[HSE06] Sc4PdNi2Cu (space group R-3m), neutral Cu-on-Sc antisite (next to 3 Cu, 4 Ni and 1 Pd), 32-atom cell: mean density of states in a window of roughly ±0.4 eV centred on EF = 0.492 states/eV per atom
[r2SCAN] Th₂Al₂C₃(010) surface (space group Pnnm), 5.8 Å film: mean nearest-neighbour distance = 2.019 angstrom, geometric slab thickness excluding atomic radii = 3.131 angstrom, minimum atomic pair distance r_min = 1.865 angstrom
[PBEsol] ordered Cd₀.₂Zn₀.₈S (space group Cm), neutral vacant sulfur site (Vac_S) (site 2 of 5), 30-atom cell, from the pure elements: formation energy = 3.27 eV
[SevenNet-l3i5 (machine-learned potential)] InGa2As2Sb (space group I-4m2): formation enthalpy = -0.23 eV atom⁻¹
[vdW-DF-cx] CuSbSe(100) surface (space group Pmn2₁), 7.7 Å film: computed energy band gap = 0.00 eV
[r2SCAN+SOC] MoN (space group P3m1), gallium dopant on a molybdenum site (Ga_Mo), 1 in 18: mean density of states in a window of roughly ±0.4 eV centred on EF = 0.525 states/eV per atom
[r2SCAN] Pt6Ga8Si (space group R-3), (10-11) surface, 11.7 Å film: mean density of states in a window of roughly ±0.2 eV centred on EF = 0.281 states/eV per atom
[PBEsol] KHgSe(001) surface (space group C2/m), 21.7 Å film: EA = 2.51 eV
[r2SCAN] ThCuAsO (space group P4/nmm), yttrium dopant on a thorium site (Y_Th), 1 in 8: cell length a = 3.949 angstrom, length of lattice vector c = 8.489 angstrom, average bond length at the dopant site (4 nearest neighbors) = 2.345 angstrom, relative change in volume per atom = -0.479 %
[rev-vdW-DF2] Cu2CdSnSe2Te2 (space group Fmm2): mean density of states in a window of roughly ±0.4 eV centred on EF = 0.163 states/eV per atom
[LDA] V2Pd (space group P4/nmm), (100) surface, 4.4 Å film: mean density of states in a window of roughly ±0.2 eV centred on EF = 0.988 states/eV per atom
[r2SCAN] Sn₃Ge₈Si (space group Cm), neutral tin self-interstitial (Snᵢ), 36-atom cell: maximum atomic displacement in the host lattice = 0.209 angstrom
[LDA] YbZnPb (space group P63mc), (10-10) surface, 12.2 Å film (remark: doubtful: it includes the strain energy of another functional's geometry): E_surf = 1.27 J m-2
[EAM (force field)] FeAl₃ (space group P4₂/mnm): average volume per atom = 17.8 Å³/atom
[PET-OMat-S (machine-learned potential)] Rh₆In₃B₂Sn₂ (space group P-62m), neutral indium antisite on the rhodium site (In_Rh), 26-atom cell, from the pure elements: formation energy = 1.67 eV
[SCAN+rVV10] IrSn₂Pb₂ (space group Pnc2) (remark: doubtful: it includes the strain energy of another functional's geometry): enthalpy of mixing ΔH_mix from the P4/nbm end members IrSn₄ and IrPb₄ = 11.22 meV/atom
[r2SCAN+D3(BJ)] LiBa₂CuP₂(11-20) surface (space group P-6m2), 10.7 Å film: E_surf = 0.92 J m-2
[r2SCAN] AuIn₂ (space group Fm-3m), silver dopant on an indium site (Ag_In), 6.25% Ag: mean density of states in a window of roughly ±0.4 eV centred on EF = 0.325 states/eV per atom
[rVV10] hexagonal GaTe (space group P63/mmc), Cd substituting for Te, 1 in 16: mean density of states in a window of roughly ±0.4 eV centred on EF = 0.137 states/eV per atom
[HSE06] W₇Co₆(10-11) surface (space group R-3m), 4.1 Å film: electron work function = 4.46 eV
[r2SCAN+SOC] Hf₃Zn₃N (space group Fd-3m), boron dopant on a nitrogen site (B_N), 1 in 4 (remark: doubtful: it includes the strain energy of another functional's geometry): ΔE_sub = 2.73 eV
[PET-OMat-S (machine-learned potential)] Pd₂Au₄In₃ (space group C2/c): softest optical mode frequency at q = 0 (negative if unstable) = 17.03 cm⁻¹
[PBEsol] Cs₂MnCl₄Br₂ (space group I4/mmm): me* = 0.85 m_e
[PBEsol] Ba2SeTe (space group Pmmn): computed Eg^dir = 1.531 eV
[HSE06] Zr₂TiGeO₈ (space group I-4), neutral oxygen self-interstitial (Oᵢ), 24-atom cell: maximum atomic displacement in the host lattice = 0.883 angstrom
[r2SCAN+D3(BJ)] GeS2 (space group P42/nmc), Co substituting for Ge, 1 in 8: cell length a = 3.461 angstrom, length of lattice vector c = 10.93 angstrom, average bond length at the dopant site (4 nearest neighbors) = 2.161 angstrom, relative change in volume per atom = -1.121 %
[r2SCAN+D3(BJ)-ATM] GeAsSe (space group C2/m), two-dimensional structure, 3 layers: EA = 4.21 eV
[PBEsol] YScO₃ (space group Imma), barium dopant on an yttrium site (Ba_Y), 1 in 6 (remark: doubtful: the moment doesn't fit the electron count, so bands are partly filled on this k-mesh): net magnetic moment of the simulation cell (spin only) = 0.787 μB, highest spin moment of any atom = 0.330 μB
[SevenNet-l3i5 (machine-learned potential)] Zr₆RuTe₂ (space group P31m), phosphorus dopant on a tellurium site (P_Te), 1 in 6: ΔE_sub = -1.28 eV
[EAM (force field)] Co₂Pt₅Ni₃ (space group C2/m): average volume per atom = 12.7 Å³/atom
[MS1] SrCa₂Au₃(110) surface (space group P4/mmm), 12.9 Å film: mean density of states in a window of roughly ±0.2 eV centred on EF = 0.701 states/eV per atom
[TASK] TiSnTaSe₆ (space group P3m1), iodine dopant on a selenium site (I_Se) (site 6 of 6), 1 in 24: mean density of states in a window of roughly ±0.4 eV centred on EF = 0.265 states/eV per atom